DFT results

LDA predicts that the (010) surface of La3LuO6 [Cm] (3.8 Å film) has a surface energy of 1.0 J/m^2.

PET-OMat-S (machine-learned potential) gives ordered Hf0.5Zr0.5N(11-20) [P-6m2] (slab thickness = 4.7 Å) a surface energy of 2.0 J/m^2.

PET-OMat-S (machine-learned potential) gives CuNiCo(1 1 0) [I4mm] (slab thickness = 7.1 Å) a surface energy of 2.2 J/m^2.

MACE-MPA-0+D3(BJ) (machine-learned potential) predicts that the (100) surface of CdBe4Se5 [I-4m2] (7.4 Å film) has a surface energy of 0.6 J/m^2.

EAM (force field) predicts that the (010) surface of CoFe [Cmmm] (16.1 Å film) has a surface energy of 1.8 J/m^2.

LAK predicts that Be2MgAs2(11-20) [P-3m1] (slab thickness = 15.1 Å) (remark: doubtful: it includes the strain energy of another functional's geometry) has a surface energy of 0.6 J/m^2.

PBE gives the (100) surface of GdPd2P2 [I4/mmm] (6.2 Å film) a surface energy of 1.2 J/m^2.

PBE+D3 predicts that ordered Ga0.2Al0.8P0.4Sb0.6(11-20) [R3m] (slab thickness = 4.2 Å) (remark: doubtful: it includes the strain energy of another functional's geometry) has a surface energy of 0.6 J/m^2.

PBE predicts that B1 PbSe(1 1 0) (slab thickness = 8.7 Å) (remark: doubtful: it includes the strain energy of another functional's geometry) has a surface energy of 0.3 J/m^2.

PET-MAD-S 1.6 (machine-learned potential) gives AlCuAg(11-20) [R3m] (slab thickness = 5.7 Å) a surface energy of 1.2 J/m^2.

LDA gives GeSe2(0 1 0) [Fdd2] (slab thickness = 21.6 Å) (remark: doubtful: it includes the strain energy of another functional's geometry) a surface energy of 0.4 J/m^2.

PBE+D3(BJ) gives a (0 0 1)-oriented surface of periclase (MgO) (slab thickness = 6.3 Å) a surface energy of 1.4 J/m^2. Experiment gives it a surface energy of 1.2 J/m² (rock-salt, (001) face).